First-principles data

Y₃Ca₃P₃TeS₂ (Cm) was studied in MACE-MPA-0 (machine-learned potential), where its ΔE_f equals -1.70 eV per atom.

A neutral Pt vacancy (Vac(Pt)) (next to 2 Pd, 8 Pt and 2 V) in PdPt₆V (P4/mmm) (32-atom host supercell, chemical potentials taken from the elemental phases) was studied in DFT (r2SCAN), where its energy of formation equals 1.36 eV.

A neutral Sn vacancy (VSn) (site 2 of 2) in SnGe₅ (Cm) (in the germanium-rich limit, using a cell of 36 atoms) was studied in DFT (PBEsol), where its energy of formation equals 2.15 eV.

Within r2SCAN+D3(BJ), Cs2K2OsO4 (C2/m) (remark: doubtful: it includes the strain energy of another functional's geometry) is found to have a ΔE_f of -1.45 eV per atom.

In₂Au₃AgBa₃ (Cm) was studied in DFT (PBEsol), where its volume equals 28.2 Å^3/atom.

W₅NbTaAl (Pm) was studied in RPA@r2SCAN, where its ΔE_f equals 0.01 eV per atom.

Ag₃CrSe₄ (P4̄3m) was studied in DFT (r2SCAN), where its density of states N(E) averaged over approximately E_F ± 0.4 eV equals 0.543 states/eV per atom, its spin polarization P close to the Fermi level equals 35.12 % and its maximum site-projected spin moment equals 2.135 Bohr magnetons.

Within mBEEF, ReNb₃Se₈ (Cm) is found to have a calculated E_gap of 0.00 eV.